DFT results

At the MS-PBEl level, Ba2TeSe [P4/mmm] shows an excess enthalpy over a mechanical mixture of Pm$\bar{3}$m BaTe and Pm$\bar{3}$m BaSe of 31.96 meV per atom.